DFT results

Ba2CaTeO6, (110) film, about 12 Å thick; HISS+SOC; calculated band gap: 4.60 eV
CdHg3ZnS5 (Cm), neutral Hg-on-S antisite (site 1 of 5), 30-atom cell; r²SCAN; mean outward shift of the defect site's first shell of neighbours: 0.270 Å; largest shift of a host atom: 0.482 Å
RaAg2SnS4 (radium silver tin sulfide) (#23), V_Sn^0, 32 atoms per supercell; PBEsol (remark: doubtful: the moment doesn't fit the electron count, so bands are partly filled on this k-mesh); net spin moment of the cell: 1.873 μB; largest spin moment on one atom: 0.241 μB
Li2ZnGeS4 (#7); DSH; calculated widest gap near the Fermi level: 4.748 eV; calculated gap between filled and empty levels: 4.748 eV [experiment: band gap = 3.49 eV (β, monoclinic)]
VIr8 (I4/mmm), (100) surface, 8.1 Å film; r2SCAN+SOC; density of states within about 0.2 eV of the Fermi level: 0.985 states/eV per atom
Zr2Nb3Fe intermetallic (#166), Ru_Fe, 1/4 substitution; r²SCAN; substitution energy: -1.54 eV
CrNi5 intermetallic (#189), (10-10) surface plane, film thickness 7.4 Å; SevenNet-l3i5 (machine-learned potential); surface energy: 2.76 J/m2
Co6BGe2 (#189); HSE06 (remark: doubtful: the cells may be in different spin or electronic states, so their differences needn't come from the stated change); density of states within about 0.4 eV of the Fermi level: 0.283 states/eV per atom; spin polarisation near the Fermi level: -46.75 %
Ti15In6BiAs2 (Fmmm); HSE06 (remark: doubtful: it includes the strain energy of another functional's geometry); energy of mixing from Ti5In2Bi and Ti5In2As in the I4/mmm structure: 6.219 meV/atom
Ti4Nb4Rh intermetallic (#139), (110) surface plane, film thickness 13.6 Å; HSE06; density of states within about 0.2 eV of the Fermi level: 1.001 states/eV per atom
ordered Hf2In0.5Ga0.5 (#124), In_i^0, 24-atom supercell, elemental reference states; PBEsol; formation energy: 3.23 eV
Ta2NbC3 (P-3m1), (10-10) surface, 8.2 Å film; MS1 (remark: doubtful: it includes the strain energy of another functional's geometry); surface energy: 3.19 J/m2